Calculated properties

At the r2SCAN-D4/SMD//B3LYP-D4 level, the aqueous cleavage of the In-O bond of In(OH)2(H2O)-OZn(OH)(H2O)2 (a cluster model of an oxide of In, Ga, Zn or Sn, such as IGZO or ITO) by H2O2 (keeping its O-O bond) (1 M etchant, 3 more waters treated explicitly, bond from the metal to the incoming group forms first) (remark: this method missed its lab check; the metal has fewer neighbors than in many solids, so may react far more easily than its film; the metal may hold too few waters; ωB97M-V's barriers on metals are below measured ones; forms with a further bridge, which can be much lower, were left out) shows an activation free energy at 25 °C (largest rise from the reactants or any earlier minimum) of 44.6 kJ/mol and a decadic logarithm of the Eyring–Polanyi rate per bond in s⁻¹ at 25 °C with etchant at 1 mol dm⁻³ of 5.0.
At the rev-vdW-DF2 level, SiH₃ on the (111) surface of rhodium precovered with 7.0 chlorine atoms per nm² (1.01 nm² surface supercell) (remark: an adsorbed state may be short-lived) shows a total net Bader charge summed over the adsorbate atoms of 0.83 e, an adsorption-induced work function change of -0.11 eV and a highest harmonic wavenumber of the adsorbate of 2172 cm^-1.
According to r2SCAN ΔSCF on r2SCAN+rVV10 geometries, a Cl atom (bonded to Si; one of 2 alike) of intact adsorbed SiCl2 on bare Si(100), with buckled dimers (p(2×2)) (coverage 0.85 per nm²) (remark: its lab check passed, but had no case like this; at best metastable, as a reacted form is lower) has a Cl 2p3/2 binding energy (referenced to the vacuum level of the adsorbate-free surface, calibrated to one measured line) of 204.42 eV.
According to DFT (PBEsol), polar orthorhombic HfO₂ (space group Pca2_1) with 3.12% of the cations replaced by Gd and 3.12% by Ta (unstressed, one Hf₃₀GdTaO₆₄ special quasi-random structure, single-domain, long axis labelled 1, positive 3 along the polarization relative to the fluorite parent phase) (remark: not checked against measurements) has a piezoelectric tensor component e33 of -1.38 C/m², a piezoelectric tensor component e31 of -1.63 C/m², a piezoelectric tensor component e32 of -1.42 C/m², a piezoelectric tensor component e15 of -0.23 C/m² and a piezoelectric tensor component e24 of 0.70 C/m².
According to LAK on r2SCAN geometries, an O atom (bonded to 1 In and 2 Ga; 2.38 Å from the defect) at an O vacancy holding one H (charge +1; as H on metal; the missing O was bonded to 2 In, 1 Ga and 1 Zn; nearest metals Ga at 1.8 Å, Zn at 2.0 Å, In at 2.5 Å, In at 3.1 Å and In at 3.7 Å) in amorphous InGaZnO4 of low density (5.24 g/cm³) (remark: such values missed their lab check; a learned potential made the glass) has a ¹⁷O QCC (C_Q) of 3.93 MHz.
At the PBE0-D3(BJ)//ωB97X-D3(BJ) level, the gas-phase dissociative electron attachment e⁻ + ZnMe(OPh) → Zn(OPh)⁻ + CH3 (remark: not checked against measurements) shows a 0 K thermochemical threshold energy of 0.92 eV.
According to ωB97M-V//ωB97X-D3(BJ), the gas-phase dissociation Ge(OH)(OiPr) → Ge(OH) + OiPr (remark: not checked against measurements) has a dissociation energy at 0 K of 4.02 eV.
At the r2SCAN+rVV10 on rev-vdW-DF2 geometries level, an ordered monolayer of the carboxylic acid C12H24O2 (R-COOH → RCOO* + H*, R = undecyl, H* on a surface anion) on pristine (111) face of Cu₂O (3.23 × 10¹⁴ molecules/cm², 1 per cell) (remark: not checked against measurements; a non-stoichiometric surface may be more stable; protons moved, so the layer isn't quite the equation's product; includes a rearrangement of the surface) shows a grafting energy per molecule from the vapour onto the ungrafted surface (favourable when negative) of -2.40 eV.
At the r2SCAN-D4//ωB97X-D3(BJ) level, the gas-phase dissociative ionization e⁻ + IrCp(CO)(CNMe) → IrCp(CO)⁺ + CNMe + 2 e⁻ (CNMe: methyl isocyanide) (remark: not checked against measurements) shows a 0 K thermochemical threshold energy of 10.17 eV.
At the ωB97X-D3(BJ) level, gaseous HfBr3⁻ (singlet, anion of: hafnium tribromide) shows a ZPE correction of 0.048 eV.
At the scalar-relativistic r2SCAN level, an isolated neutral Ti–Pt atom pair (lowest state found, E_int/Vnn, with Vnn the nuclear repulsion energy) (remark: not checked against measurements; r2SCAN's free Ti atom has a configuration that isn't the lowest in CCSD(T); lacks spin-orbit coupling, which matters here) shows a screening function at an interatomic distance of 1 Å of 0.00571, a screening function at an interatomic distance of 1.1 Å of 0.00379, a screening function at an interatomic distance of 1.2 Å of 0.00247, a screening function at an interatomic distance of 1.3 Å of 0.00155, a screening function at an interatomic distance of 1.4 Å of 0.000893 and a screening function at an interatomic distance of 1.5 Å of 0.000440.
At the ωB97M-V//ωB97X-D3(BJ) level, gaseous Ni(C2H4)(CO)2 (name: dicarbonyl(ethylene)nickel) (remark: not checked against measurements) shows an EA_vert of 0.00 eV, an EA_adiab of 0.16 eV and a vertical detachment energy of the anion of 0.33 eV.
At the PBE0-D3(BJ)/SMD//B3LYP-D4 with no outer waters level, the aqueous conversion of [Co(C2H4O7P2)(H2O)4]²⁻ (octahedral, quartet, ligand bound by 2 phosphoryl O, protonated at alcohol O) to [Co(C2H4O7P2)(H2O)3]²⁻ (trigonal bipyramidal, quartet, ligand bound by 2 phosphoryl O, protonated at alcohol O) (balanced by liquid water; ligand, in any protonation state: 1-hydroxyethane-1,1-diphosphonate) (remark: not checked against measurements) shows a standard Gibbs free energy change at 25 °C of 8.5 kJ/mol.
According to B2GP-PLYP-D3(BJ)//ωB97X-D3(BJ), the gas-phase dissociative electron attachment e⁻ + Zn(MeCp)2 → Zn(MeCp)⁻ (rearranged) + MeCp (remark: not checked against measurements) has a 0 K thermochemical threshold energy of 0.70 eV.
According to transition-state theory on optB88-vdW//r2SCAN+rVV10, the reaction [C5H4N]* + HfI4 → I* + [C5H4N]HfI3* at a full inhibitor layer of pyridine (bound by pyridine → C5H4N* + ½ H2; 4.7 per nm²) on bare W(110) surface (1.48 nm² slab cell, gas phase at 10 Pa) (remark: not checked against measurements; from a constrained structure, not a true saddle; the product can fall back, so it assumes a further step that takes 1 s; with estimated vibrations) has a log10 of net reaction events per site per second at 150 °C, disregarding competing reactions of -29.1, a log10 of net reaction events per site per second at 250 °C, disregarding competing reactions of -26.3 and a log10 of net reaction events per site per second at 350 °C, disregarding competing reactions of -24.3.
According to HSE06 hybrid DFT, a nearest-neighbor N_O–Hᵢ pair in HfSiO₄ (hafnium silicate) (I4₁/amd, #141) (charge +1, spin 1/2, about C1 symmetry, nucleus: H with 1 N at 1.03 Å and 1 Hf at 2.55 Å, part of the defect, 1.03 Å from the atom with the most spin) (remark: this charge is never the stable one) has an eigenvalue of A(¹H) closest to zero of 4.56 MHz, a median-magnitude eigenvalue of A(¹H) of -54.7 MHz and a ¹H principal hyperfine coupling constant (largest in magnitude) of -90.6 MHz.
At the DFT (PBEsol) level, rutile TiO2 with 1 Al for Ti and 1 Sb for Ti in 8 formula units (lowest arrangement found, stress-free, space group Cm, the ideal rutile cell's axes a ≤ b) (remark: the same calculation in PBEsol on the r2SCAN+rVV10 structure missed its lab check) shows a high-frequency dielectric constant along a of 6.18, an ε∞ (E ∥ b) of 6.18 and an ε∞ (E ∥ c) of 7.26.
According to r2SCAN meta-GGA, an In atom (with a share of the trapped electrons; neighbours O at 2.18, 2.19, 2.23 and 2.34 Å; nearest metal Ga at 2.60 Å; 2.74 Å from the defect) at interstitial H (charge -1; as a hydroxyl; nearest metals Ga at 2.4 Å, Ga at 2.4 Å, Ga at 2.5 Å, In at 2.7 Å and In at 2.9 Å) in a-In–Ga–Zn–O with cation ratio In:Ga:Zn = 1:4:1 (remark: not checked against measurements; a learned potential made the glass; metals trap two of the electrons, and in HSE06 such forms are almost never as stable as charge +1; includes a lasting rearrangement of the glass; without the cell's charged background, about 0.2 eV higher per unit of positive charge; with the core hole its sign may differ) has an initial-state In 1s core-level binding energy shift relative to the In average in the defect-free film of 0.45 eV and an initial-state In 1s core-level shift (CLS) from the same atom's binding energy in the pristine structure of 0.23 eV.
At the rev-vdW-DF2 level, a 5-atom Ag cluster on monolayer MoS2 (lowest form found, unreacted with the surface) (remark: the same calculation in r2SCAN+rVV10 missed its lab check) shows an energy gain per atom on clustering of isolated adatoms (positive if clustering is favorable) of 0.89 eV, an energy cost of splitting off one atom as an isolated adatom of 1.17 eV, an energy per atom above the bulk-metal reference of 1.17 eV, a binding energy per atom relative to free atoms (positive = bound) of 1.60 eV and a binding energy relative to separate adsorbed clusters of 3 and 2 atoms (positive if bound) of 1.34 eV.
At the r2SCAN meta-GGA level, an extra Zn atom in organosilicate glass (SiCOH) with CH₂ as a quarter of its bridges (q = 0, ensemble mean over amorphous models, lowest-energy site in each) (remark: this method missed its lab check; the glass is a bond-switching model) shows a shortest Zn–X distance (X = any atom) of 1.51 Å.
According to LAK on r2SCAN geometries, an In atom (neighbours O at 2.08, 2.11, 2.16, 2.18 and 2.23 Å; nearest metal In at 3.30 Å; 2.34 Å from the defect) at an O vacancy (charge +1; the missing O was bonded to 4 In; nearest metals In at 2.2 Å, In at 2.3 Å, In at 2.4 Å, In at 2.5 Å and In at 3.2 Å) in amorphous In-Ga-Zn oxide (In:Ga:Zn = 4:2:3) (remark: a learned potential made the glass; it may ionize in a larger cell; this form is never the stable one in HSE06) has an atomic s spin population ρs in the PAW sphere of 0.014 electrons, a np↑ − np↓ within the atomic PAW sphere of 0.006 electrons and a d-projected spin population within the atomic PAW sphere of 0.004 electrons.
At the rev-vdW-DF2 level, SiHCH₃* → CH₃* + SiH* on Si-terminated IrSi(011) (lattice parameters b < a < c) shows a dTS(C-Si), breaking bond of 2.18 Å, a ν_imag of the transition state (magnitude, slab frozen) of 207 cm^-1, a q_Bader(ads) at the TS of 0.54 e and a ZPE correction to Ea,fwd of -0.05 eV.
According to PBEsol on r2SCAN geometries, slip by 1/6[11-2] on (111) in BAs (F-43m) (in the glide set, under 3% compressive strain along the plane's normal, counting the work against that constant stress) (remark: not checked against measurements) has an unstable SFE with out-of-plane relaxation only of 2597 mJ/m² and a generalized stacking fault energy (GSFE) at the end of the slip path, relaxed only normal to the fault plane of 87.4 mJ/m².
According to B2GP-PLYP-D3(BJ)//ωB97X-D3(BJ), the gas-phase dissociative electron attachment e⁻ + i-Si4H10 → Si(SiH3)3 + H⁻ (remark: not checked against measurements) has a 0 K thermochemical threshold energy of 2.97 eV.
According to HSE06 on r2SCAN geometries, an In atom (bonded to 6 O at 2.14 to 2.37 Å) in a-In–Ga–Zn–O with cation ratio In:Ga:Zn = 3:1:2 (sample 5, generated by quenching, no defect introduced) (remark: such values missed their lab check, which had only other elements; a learned potential made the glass; the sign means little, as η is near 1) has a ¹¹⁵In C_Q of -194 MHz.
At the HSE06 on r2SCAN+rVV10 geometries level, ZrO₂ (polar orthorhombic Pca2₁) doped with Bi on 12.5% of the cation sublattice and charge-balanced by vacancies on 3.12% of O sites (unstressed, one Zr₂₈Bi₄O₆₂ SQS, +P to −P along the lowest unconstrained path located, 32 f.u. switched) shows a calculated bandgap energy (at the transition state) of 3.7 eV.
According to DD-RSH-CAM, a Ptᵢ center in 3C-silicon carbide (remark: a lower state may be missing; a further charge may be stable; this method missed its lab check) has a most positive stable charge state of 2 e and a lower end of the stable charge-state range of 0.00 e.
According to rev-vdW-DF2, (benzene)(1,3-cyclohexadiene)ruthenium adsorbed on bare Co(0001) (molecularly adsorbed at 1.19 per nm²) (remark: partly dissociated, with a bond stretched by over 18%) has a shortest adsorbate–surface C–Co distance of 2.02 Å.
According to scalar-relativistic CCSD(T), an isolated neutral Se–In atom pair (lowest-energy state found, with respect to the isolated atoms) (remark: not checked against measurements) has an interatomic potential at 1.6 Å of 11.75 eV, an interatomic potential at 1.8 Å of 2.868 eV, an interatomic potential at 2 Å of -1.012 eV and an interatomic potential at 2.2 Å of -2.462 eV.
At the r2SCAN+rVV10 level, the band of the in-plane vibration of H bonded to three Ru (the higher in wavenumber of 2 such; one mode per cell) at the reacting site after the step aniline → NHPh* + H* (aniline dissociates at a bond to H) on bare Ru(0001) surface (1.0 nm² supercell) (remark: not checked against measurements; the product may have lower forms) shows an infrared intensity I⊥ (per cell, field perpendicular to the surface plane) of 1.8 km/mol.
At the RPBE//rev-vdW-DF2 level, Al(dmap)(CH3) adsorbed on Ni(111) (dmap: 1-dimethylamino-2-propoxide) (remark: the same calculation in rev-vdW-DF2 missed its lab check) shows a reaction energy of formation from solid aluminum and the gases CH₄, H₂O, NH₃ and H₂ of 4.79 eV.
At the PBE0-D3(BJ)//ωB97X-D3(BJ) level, the gas-phase ion-pair formation e⁻ + TiF3(NH2) → TiF3⁺ + NH2⁻ + e⁻ (remark: not checked against measurements) shows a 0 K thermochemical threshold energy of 12.28 eV.